Computed values

At the DFT-PBEsol level, MoPZr [P-62m, no. 189] (r2SCAN-optimized geometry) shows a v_F (Fermi-surface average) of 2.96 ×10⁵ m/s.
At the r2SCAN + SOC level, Ca2GeIn2Sr [Cmcm, no. 63] (structure optimized with r2SCAN, axes chosen so that c > b > a) shows a v_F (Fermi-surface average) of 5.16 ×10⁵ m/s.
According to r2SCAN + SOC, CrB-type BW (r2SCAN-optimized geometry with lattice parameters c < a < b) has a v_F (Fermi-surface average) of 7.79 ×10⁵ m/s.
At the DFT-PBEsol level, Cu2LiP2Y [P-3m1, no. 164] (r2SCAN-optimized geometry) shows a v_F (Fermi-surface average) of 6.52 ×10⁵ m/s.
At the r2SCAN + SOC level, GaNb5Sn2 [I4/mcm, no. 140] (r2SCAN-optimized geometry) shows a v_F (Fermi-surface average) of 3.48 ×10⁵ m/s.
According to r2SCAN + SOC, Pd3S4Y [Pm-3n, no. 223] (r2SCAN-optimized geometry) has a v_F (Fermi-surface average) of 3.42 ×10⁵ m/s.
At the DFT-r2SCAN level, LaNi9Si2 [I41/amd, no. 141] (r2SCAN-optimized geometry) shows a v_F (Fermi-surface average) of 2.97 ×10⁵ m/s.
According to LAK, Zr2InC MAX phase [P63/mmc] (r2SCAN structure) has a v_F (Fermi-surface average) of 6.72 ×10⁵ m/s.